Simulation summary

According to PBEsol+D3(BJ), Ba₃Zn₂As₄ [C2/m] (remark: doubtful: it includes the strain energy of another functional's geometry) has an enthalpy of formation of -0.87 eV/atom.